Computed values

Al3Hf (I4/mmm), D022 structure
functional: RPBE + defect scattering theory
remark: not checked against measurements; this defect holds the excess only above a site fraction of about 9e-06 at 400 °C
residual resistivity per at.% of excess Al (dilute limit, with Al on Hf's site as the compensating defect): 26.5 μΩ cm

Al2Sc (Fd-3m)
functional: RPBE + defect scattering theory
remark: not checked against measurements
residual resistivity per at.% of excess Al (dilute limit, with Al on Sc's site as the compensating defect): 18.2 μΩ cm
residual resistivity per at.% of excess Sc (dilute limit, with Sc on Al's site as the compensating defect): 34.5 μΩ cm

Al3Ti (I4/mmm), D0₂₂ phase
functional: PBEsol + defect scattering theory
remark: not checked against measurements
residual resistivity per at.% of excess Al (dilute limit, with Al on Ti's site as the compensating defect): 28.7 μΩ cm
residual resistivity per at.% of excess Ti (dilute limit, with Ti on Al's site as the compensating defect, at the 2b Al site): 7.63 μΩ cm

PtAl (P213)
functional: PBEsol + defect scattering theory
remark: not checked against measurements; this defect holds the excess only below a site fraction of about 3e-07 at 400 °C; only the initial slope, as a whole at.% may add far less; spin-orbit coupling would change it
residual resistivity per at.% of excess Al (dilute limit, with Pt vacancy as the compensating defect): 77.2 μΩ cm

Al2Ca (Fd-3m)
functional: RPBE + defect scattering theory
remark: not checked against measurements
residual resistivity per at.% of excess Al (dilute limit, with Al on Ca's site as the compensating defect): 5.96 μΩ cm

Al5W (P6322)
functional: r²SCAN + defect scattering theory
remark: not checked against measurements; only the initial slope, as a whole at.% may add far less
residual resistivity per at.% of excess Al (dilute limit, with Al on W's site as the compensating defect): 111 μΩ cm

Al2Y (Fd-3m)
functional: RPBE + defect scattering theory
remark: not checked against measurements; this defect holds the excess only below a site fraction of about 6e-12 at 400 °C
residual resistivity per at.% of excess Al (dilute limit, with Y vacancy as the compensating defect): 56.1 μΩ cm

Al3Li (Pm-3m)
functional: RPBE + defect scattering theory
remark: not checked against measurements; defects are too plentiful for the dilute model
residual resistivity per at.% of excess Al (dilute limit, with Al on Li's site as the compensating defect): 1.71 μΩ cm
residual resistivity per at.% of excess Li (dilute limit, with Li on Al's site as the compensating defect): 2.94 μΩ cm

Al3Ta (I4/mmm), D022 structure
functional: RPBE + defect scattering theory
remark: not checked against measurements; only the initial slope, as a whole at.% may add far less; spin-orbit coupling would change it
residual resistivity per at.% of excess Al (dilute limit, with Ta vacancy as the compensating defect): 106 μΩ cm